Relaxed structures from a DFT study of Al(N(CH3)2)3 adsorbed on Al-terminated θ-CuAl2(001) precovered with 8.2 Cl per nm²

They can include metastable forms and reference structures, such as a clean host or a free molecule. Learned potentials proposed many of the starting structures, and made any amorphous part.

A slab (Al81C6Cl15Cu30H18N3), relaxed in rev-vdW-DF2 with the first 60 atoms held:
153
Lattice="13.5152 0 0 0 13.5152 0 0 0 27.5" pbc="T T F"
Al 2.275 0.068 6
Al 5.474 0.428 6
Al 13.447 2.275 6
Al 3.131 2.635 6
Al 7.681 2.771 6
Al 10.88 3.131 6
Al 5.338 4.978 6
Al 8.537 5.338 6
Al 13.087 5.474 6
Al 2.771 5.834 6
Al 10.744 7.681 6
Al 0.428 8.041 6
Al 4.978 8.177 6
Al 8.177 8.537 6
Al 2.635 10.384 6
Al 5.834 10.744 6
Al 10.384 10.88 6
Al 0.068 11.24 6
Al 8.041 13.087 6
Al 11.24 13.447 6
Cu 0 0 7.218
Cu 9.461 1.352 7.218
Cu 5.406 2.703 7.218
Cu 1.352 4.055 7.218
Cu 10.812 5.406 7.218
Cu 6.758 6.758 7.218
Cu 2.703 8.109 7.218
Cu 12.164 9.461 7.218
Cu 8.109 10.812 7.218
Cu 4.055 12.164 7.218
Al 3.987 0.924 8.435
Al 7.186 1.284 8.435
Al 11.736 1.419 8.435
Al 1.419 1.779 8.435
Al 9.393 3.627 8.435
Al 12.591 3.987 8.435
Al 3.627 4.122 8.435
Al 6.826 4.482 8.435
Al 1.284 6.33 8.435
Al 4.482 6.69 8.435
Al 9.033 6.826 8.435
Al 12.232 7.186 8.435
Al 6.69 9.033 8.435
Al 9.889 9.393 8.435
Al 0.924 9.529 8.435
Al 4.122 9.889 8.435
Al 12.096 11.736 8.435
Al 1.779 12.096 8.435
Al 6.33 12.232 8.435
Al 9.529 12.591 8.435
Cu 0 0 9.653
Cu 9.461 1.352 9.653
Cu 5.406 2.703 9.653
Cu 1.352 4.055 9.653
Cu 10.812 5.406 9.653
Cu 6.758 6.758 9.653
Cu 2.703 8.109 9.653
Cu 12.164 9.461 9.653
Cu 8.109 10.812 9.653
Cu 4.055 12.164 9.653
Al 2.356 0.211 10.745
Al 8.483 5.243 10.719
Al 13.429 2.285 10.75
Al 10.956 3.09 10.781
Al 5.281 5.052 10.821
Al 13.118 5.462 10.826
Al 2.744 5.848 10.832
Al 10.748 7.707 10.821
Al 0.418 8.082 10.84
Al 8.22 8.5 10.772
Al 2.64 10.391 10.806
Al 10.454 10.916 10.762
Al 0.099 11.203 10.807
Al 7.997 13.085 10.797
Al 11.295 0.031 10.883
Al 5.488 0.45 10.892
Al 7.643 2.763 10.856
Al 4.943 8.198 10.879
Al 5.912 10.805 10.931
Al 3.154 2.722 10.988
Cu 8.269 10.679 12.036
Cu 0.064 13.487 11.984
Cu 10.928 5.335 12.145
Cu 6.714 6.812 12.098
Cu 2.584 8.15 12.085
Cu 9.404 1.362 12.179
Cu 5.395 2.88 12.157
Cu 1.313 4.073 12.177
Cu 12.19 9.543 12.286
Cu 4.192 12.212 12.282
Al 9.046 6.776 12.83
Al 1.809 12.093 12.822
Al 9.368 3.664 12.873
Al 12.37 7.177 12.898
Al 9.577 12.531 12.882
Al 4.106 9.778 13.026
Al 7.091 1.211 13.145
Al 1.119 1.821 13.079
Al 6.793 9.084 13.114
Al 12.171 11.911 13.212
Al 4.166 0.955 13.308
Al 3.571 4.184 13.366
Al 6.462 4.777 13.435
Al 1.749 6.234 13.366
Al 4.474 6.86 13.437
Al 10.052 9.923 13.585
Al 12.948 4.705 13.766
Al 0.781 8.789 13.906
Cl 12.387 2.342 14.279
Al 5.502 11.596 14.444
Al 10.718 0.728 14.476
Cl 7.488 12.785 14.588
Cl 1.483 10.949 14.72
Cl 2.281 0.885 14.817
Cl 8.285 4.024 14.816
Cl 9.308 7.665 14.823
Cl 5.621 1.58 15.065
Cl 3.884 8.507 15.114
Cl 5.852 5.916 15.334
Cl 6.772 9.744 15.319
H 11.818 8.118 15.366
Cl 12.412 12.865 15.387
Cl 3.249 3.823 15.504
H 11.179 6.137 15.613
Cl 9.953 10.67 15.647
N 12.992 5.002 15.768
Al 0.919 6.398 15.889
N 0.377 8.319 15.852
H 10.962 4.445 16.129
C 12.458 8.574 16.13
H 12.254 9.654 16.146
C 11.611 5.334 16.217
Cl 9.745 1.336 16.282
H 0.869 3.437 16.265
Cl 4.454 12.036 16.261
C 13.444 3.861 16.635
H 12.671 3.081 16.661
H 2.183 8.965 16.849
H 3.741 6.233 16.866
C 1.097 9.033 16.955
H 0.798 10.091 16.973
H 12.168 8.164 17.114
H 11.606 5.643 17.276
N 1.732 6.194 17.502
H 0.091 4.212 17.66
C 3.15 6.247 17.786
H 0.813 8.593 17.92
H 3.475 5.38 18.397
H 3.42 7.165 18.354
H 13.394 6.253 18.544
C 0.965 6.196 18.73
H 1.149 5.286 19.34
H 1.226 7.061 19.379

A slab (Al81C6Cl15Cu30H18N3), relaxed in rev-vdW-DF2 with the first 60 atoms held:
153
Lattice="13.5152 0 0 0 13.5152 0 0 0 27.5" pbc="T T F"
Al 2.275 0.068 6
Al 5.474 0.428 6
Al 13.447 2.275 6
Al 3.131 2.635 6
Al 7.681 2.771 6
Al 10.88 3.131 6
Al 5.338 4.978 6
Al 8.537 5.338 6
Al 13.087 5.474 6
Al 2.771 5.834 6
Al 10.744 7.681 6
Al 0.428 8.041 6
Al 4.978 8.177 6
Al 8.177 8.537 6
Al 2.635 10.384 6
Al 5.834 10.744 6
Al 10.384 10.88 6
Al 0.068 11.24 6
Al 8.041 13.087 6
Al 11.24 13.447 6
Cu 0 0 7.218
Cu 9.461 1.352 7.218
Cu 5.406 2.703 7.218
Cu 1.352 4.055 7.218
Cu 10.812 5.406 7.218
Cu 6.758 6.758 7.218
Cu 2.703 8.109 7.218
Cu 12.164 9.461 7.218
Cu 8.109 10.812 7.218
Cu 4.055 12.164 7.218
Al 3.987 0.924 8.435
Al 7.186 1.284 8.435
Al 11.736 1.419 8.435
Al 1.419 1.779 8.435
Al 9.393 3.627 8.435
Al 12.591 3.987 8.435
Al 3.627 4.122 8.435
Al 6.826 4.482 8.435
Al 1.284 6.33 8.435
Al 4.482 6.69 8.435
Al 9.033 6.826 8.435
Al 12.232 7.186 8.435
Al 6.69 9.033 8.435
Al 9.889 9.393 8.435
Al 0.924 9.529 8.435
Al 4.122 9.889 8.435
Al 12.096 11.736 8.435
Al 1.779 12.096 8.435
Al 6.33 12.232 8.435
Al 9.529 12.591 8.435
Cu 0 0 9.653
Cu 9.461 1.352 9.653
Cu 5.406 2.703 9.653
Cu 1.352 4.055 9.653
Cu 10.812 5.406 9.653
Cu 6.758 6.758 9.653
Cu 2.703 8.109 9.653
Cu 12.164 9.461 9.653
Cu 8.109 10.812 9.653
Cu 4.055 12.164 9.653
Al 10.971 3.064 10.738
Al 2.872 5.811 10.682
Al 2.297 0.101 10.808
Al 13.099 5.55 10.762
Al 10.662 7.692 10.836
Al 0.404 7.99 10.776
Al 0.167 11.239 10.753
Al 7.974 13.098 10.782
Al 11.245 13.371 10.822
Al 5.42 0.455 10.893
Al 13.492 2.241 10.881
Al 3.138 2.669 10.892
Al 7.646 2.756 10.869
Al 5.369 4.99 10.863
Al 8.505 5.327 10.852
Al 4.993 8.179 10.93
Al 8.125 8.546 10.879
Al 2.692 10.395 10.876
Al 5.807 10.756 10.902
Al 10.36 10.846 10.911
Cu 1.302 4.099 12.042
Cu 2.699 8.159 12.037
Cu 0.1 0.033 12.137
Cu 10.794 5.422 12.064
Cu 9.418 1.261 12.153
Cu 5.364 2.843 12.158
Cu 6.708 6.693 12.205
Cu 12.126 9.378 12.154
Cu 8.076 10.844 12.172
Cu 3.952 12.185 12.172
Al 9.379 3.595 12.856
Al 12.546 3.991 12.892
Al 0.912 9.58 12.868
Al 1.459 6.325 12.97
Al 12.153 11.7 12.986
Al 6.933 1.233 13.19
Al 1.6 1.942 13.227
Al 8.995 6.916 13.187
Al 4.086 0.98 13.299
Al 11.612 1.077 13.256
Al 3.454 4.23 13.315
Al 4.334 6.789 13.339
Al 6.883 8.943 13.339
Al 9.865 9.54 13.331
Al 4.237 9.84 13.315
Al 6.155 12.103 13.309
Al 11.792 7.225 13.422
Al 8.778 12.805 13.525
Al 6.292 4.67 13.62
Al 1.94 12.723 13.632
Cl 12.155 2.793 14.829
Cl 8.331 3.787 14.811
Cl 0.166 6.747 14.825
Cl 1.331 10.51 14.824
Cl 11.805 12.925 14.94
Cl 5.403 1.229 15.195
Cl 2.424 3.33 15.19
Cl 10.374 6.648 15.212
Cl 3.984 8.168 15.167
Cl 5.278 11.239 15.229
Cl 7.38 8.43 15.405
Cl 10.439 10.044 15.373
Cl 5.531 5.027 15.65
Cl 8.569 13.014 15.677
Cl 1.932 13.468 15.708
H 12.886 9.508 16.951
H 11.264 1.608 17.286
H 13.194 11.22 17.33
H 7.316 10.887 17.567
H 8.685 9.785 17.811
C 12.923 10.251 17.773
H 9.708 0.963 17.861
H 13.388 0.482 18.001
C 10.754 1.131 18.148
H 11.091 8.299 18.148
C 8.058 10.536 18.31
H 0.227 9.942 18.455
N 11.651 10.325 18.465
Al 10.621 11.794 18.526
N 11.409 13.407 18.521
H 7.331 13.113 18.698
N 8.856 11.638 18.817
C 12.805 0.101 18.864
H 10.777 1.866 18.977
C 11.234 9.03 18.971
H 7.497 10.038 19.126
H 13.274 12.683 19.204
C 8.04 12.67 19.427
H 10.29 9.108 19.528
H 12.905 0.844 19.679
H 11.997 8.607 19.654
H 8.662 13.478 19.837
H 7.434 12.256 20.256
